At the DD-PBE0 on HSE06 geometries level, the silicon-germanium pair (Si_i–Ge_Si) in diamond cubic Si (charge +1, spin 1/2, about Cs symmetry, nucleus: Si with 4 Si at 2.35 to 2.37 Å, 4.48 Å from the atom with the most spin, mean of 2 alike) (remark: this charge is never the stable one; the isotropic part lacks core polarization) shows a Si-29 contact hyperfine constant of -60.5 MHz and an A_dip(²⁹Si) (A∥ = A_iso + 2A_dip) of -2.13 MHz.